| compound | symmetry | system | method | remark | defect formation energy [eV] |
|---|---|---|---|---|---|
| VB2F8 | C2/m, monoclinic | neutral fluorine self-interstitial, 33 atoms per supercell, pure elements as reference | r2SCAN+rVV10 | doubtful: it includes the strain energy of another functional's geometry | -2.59 |
| VRh2Ga | I4/mmm, tetragonal | neutral antisite gallium on the vanadium sublattice, 32 atoms per supercell, pure elements as reference | vdW-DF2 | doubtful: it includes the strain energy of another functional's geometry | 0.37 |
| Sr2Pd3AuGa4 | P-4m2, tetragonal | neutral gallium-site vacancy (site 3 of 3), 30 atoms per supercell, pure elements as reference | DFT (PBEsol) | - | 1.46 |
| Hf2NbS3Te3 | P3m1, trigonal | neutral hafnium-site vacancy (next to 6 S), 36 atoms per supercell, pure elements as reference | r2SCAN+D3(BJ) | - | 8.89 |
| Ca2HfZrSb4 | P2/m, monoclinic | neutral antisite zirconium on the hafnium sublattice, 32 atoms per supercell, pure elements as reference | revTPSS | doubtful: it includes the strain energy of another functional's geometry | -0.37 |
| In3Ga5P5As3 | Pmm2, orthorhombic | neutral antisite arsenic on the indium sublattice (next to 4 P), 32 atoms per supercell, pure elements as reference | hybrid DFT (HSE06) | doubtful: it includes the strain energy of another functional's geometry | 2.38 |
| YIn3N4 | Pm-3m | neutral Y interstitial, 32-atom cell, from the pure elements | PET-OMAD-S (machine-learned potential) | - | 2.63 |
| YPt2Cu | P4/mmm | neutral Pt vacancy, 32-atom cell, from the pure elements | DFT (PBEsol) | - | 2.11 |